Q: What does r2SCAN+rVV10 give for the band of the wag of NH2 bonded to Hf and Si (one mode per cell) at the reacting site before the step N-Hf(NH2)(NEtMe)2* + NH3 → N-Hf(NH2)2(NEtMe)* + HNEtMe (earlier: Hf(NEtMe)4 binds at N-H and loses NEtMe as HNEtMe, then NH3 replaces the grafted group's NEtMe with NH2, releasing HNEtMe) on β-Si<sub>3</sub>N<sub>4</sub>(0001) with 6.0 NH<sub>2</sub>/nm² and 6.0 NH/nm² (1.5 nm² supercell) (remark: such values missed their lab check in r2SCAN+rVV10)?
A: The harmonic wavenumber is 817 cm-1.

Task: estimate the rev-vdW-DF2 result for the band of the C-C stretch of CH3 bonded to C (mixed with the N-C stretch of CH3 bonded to N; the higher in wavenumber of 2 such; one mode per cell) at the reacting site before the step O-H* + O-Hf(NEtMe)3* → (O)2Hf(NEtMe)2* + HNEtMe (earlier: Hf(NEtMe)4 binds at O-H and loses NEtMe as HNEtMe) on amorphous SiO2 with 4.1 OH per nm² (1.5 nm² cell) (remark: such values missed their lab check in r2SCAN+rVV10; one small patch, and a learned potential made the glass).
Answer: harmonic wavenumber 1013 cm-1

Task: estimate the rev-vdW-DF2 result for the band of the Si-H stretch of SiH bonded to three Si (4 modes per cell) beside the reacting site before the step SnCl4(g) → SnCl3* + Cl* (at two bonded surface atoms (bare Si and bare Si)) on otherwise H-covered Si(110) (1.3 nm² cell).
Answer: harmonic wavenumber (intensity-weighted mean) 2064 cm-1

Q: What does RPBE at r2SCAN's lattice give for the Ti<sub>Hf</sub>–Si<sub>Hf</sub> complex in polar orthorhombic HfO<sub>2</sub> (No. 29) (charge 0, C1 symmetry, local vibrational mode: the only one, mostly of atoms other than the defect's Si) (remark: its lab check passed, but had no case like this; may lie within the host's longitudinal optical band)?
A: The harmonic wavenumber is 806 cm-1.

Q: What does HSE06 at r2SCAN's lattice give for C on N's site next to Ca on Al's site in wurtzite AlN (P63mc) (charge +4, C1 symmetry, local vibrational mode: the only one, mainly a stretch of N-C)?
A: The harmonic wavenumber is 2233 cm-1.

Q: What does rev-vdW-DF2 give for the band of the antisymmetric N-C stretch of CH3 bonded to N (mixed with the rock of CH3 bonded to N; the lower in wavenumber of 2 such; one mode per cell) at the reacting site after the step Hf(NMe2)4 → Hf(NMe2)3* + NMe2* on Ru(0001)-(2×2)-O (hcp hollow, 1/4 ML) (1.0 nm² supercell) (remark: such values missed their lab check in r2SCAN+rVV10; the product may have lower forms)?
A: The harmonic wavenumber is 1003 cm-1.

Task: estimate the rev-vdW-DF2 result for the band of the O-H stretch of OH bonded to two Al (one mode per cell) at the reacting site after the step O-SiMe3* + AlMe3 → O-AlMe2* + SiMe4 (earlier: SiMe3(NMe2) binds at O-H and loses NMe2 as HNMe2) on hydroxylated α-Al<sub>2</sub>O<sub>3</sub>(0001) with a bridging OH density of 15.3 nm⁻² (1.4 nm² supercell) (remark: such values missed their lab check in r2SCAN+rVV10; the product may have lower forms).
Answer: harmonic wavenumber 3727 cm-1

Q: What does PBEsol give for the band of the O-H stretch of hydrogen-bonded OH bonded to Al and In (one mode per cell) at the reacting site after the step O-AlCl2* + H2O → O-AlCl(OH)* + HCl (earlier: AlCl3 monomer binds at O-H and loses Cl as HCl) on amorphous InGaZnO<sub>4</sub> surface carrying 6.9 × 10¹⁴ OH/cm² (1.2 nm² supercell) (remark: such values missed their lab check in r2SCAN+rVV10; one small patch, and a learned potential made the glass; the product may have lower forms)?
A: The harmonic wavenumber is 2753 cm-1.

Task: estimate the RPBE at r2SCAN's lattice result for the N<sub>O</sub>–Li<sub>Ga</sub> complex in monoclinic Ga<sub>2</sub>O<sub>3</sub> (charge +3, at a 4-fold site of Ga and a 3-fold site of O, C1 symmetry, local vibrational mode: the highest of 3, mainly a stretch of O-N) (remark: its lab check passed, but had no case like this).
Answer: harmonic wavenumber 1381 cm-1

Q: What does r2SCAN+rVV10 give for the band of the bend of CH bonded to two C and two Mo (mixed with the C-C stretch of CH bonded to two C and two Mo; the 3rd highest in wavenumber of 7 such; 2 modes per cell) at the reacting site before the step C5H5* → C5H4* + H* (earlier: Cp is adsorbed alone) on bare Mo(110) (1.1 nm² cell) (remark: such values missed their lab check in r2SCAN+rVV10)?
A: The harmonic wavenumber (intensity-weighted mean) is 1231 cm-1 and the harmonic wavenumber with D in place of H is 1071 cm-1.